Calculations on the reaction O-H* + HfCl4 → O-HfCl3* + HCl on methylated amorphous SiO2 (a model of SiOCH), with 2.8 Si-CH3 and 1.4 OH per nm² (1.45 nm² cell, gas at 10 Pa) with transition-state theory on r²SCAN+rVV10 (remark: not checked against measurements; one patch of a glass that a learned potential made; the slab may have a lower form) yield an Arrhenius activation energy for desorption of the gaseous product at 250 °C of 0.25 eV, a lg(A/s⁻¹), desorption of the gaseous product, T = 250 °C of 14.0 and a log10(k_des/s⁻¹) of the gaseous product at 250 °C of 11.6.